Formula; Space group; Case; Functional; Remark; Result
m-ZrO2; -; yttrium at the zirconium position neighboring silicon at the zirconium position, charge 0, spin 1/2, about C1 symmetry, nucleus: O with 3 Zr at 2.10 to 2.22 Å and 1 O at 2.18 Å, 2.18 Å from the atom with the most spin; DD-PBE0 on HSE06 geometries; a lower, rearranged state exists; "isotropic ¹⁷O hyperfine coupling a -54.6 MHz; axial ¹⁷O hyperfine coupling b (A∥ = a + 2b) -57.4 MHz; quadrupole coupling eQVzz/h of ¹⁷O -6.27 MHz; net spin on the atom (in its Voronoi cell) 0.358 electrons"
baddeleyite-type HfO2; -; copper at an interstitial site neighboring strontium at the hafnium position, charge 0, spin 1/2, about C1 symmetry, nucleus: O with 1 Cu at 1.91 Å, 2 Hf at 2.04 to 2.14 Å and 1 Sr at 2.36 Å, 1.91 Å from the atom with the most spin; hybrid DFT (HSE06); -; "isotropic ¹⁷O hyperfine coupling a -40.0 MHz; axial ¹⁷O hyperfine coupling b (A∥ = a + 2b) -15.9 MHz; quadrupole coupling eQVzz/h of ¹⁷O -4.28 MHz; field-gradient asymmetry η 0.59; net spin on the atom (in its Voronoi cell) 0.088 electrons; net s spin on the atom (in its PAW sphere) 0.005 electrons"
alpha-Al2O3; R-3c; Cl on O's site next to Mg on Al's site, charge +1, spin 1/2, about C1 symmetry, nucleus: O with 4 Al at 1.89 to 2.08 Å, 2.37 Å from the atom with the most spin; PBEsol on HSE06 geometries; this charge is never the stable one; "isotropic ¹⁷O hyperfine coupling a -20.0 MHz; axial ¹⁷O hyperfine coupling b (A∥ = a + 2b) -40.4 MHz; quadrupole coupling eQVzz/h of ¹⁷O -2.31 MHz; net spin on the atom (in its Voronoi cell) 0.251 electrons"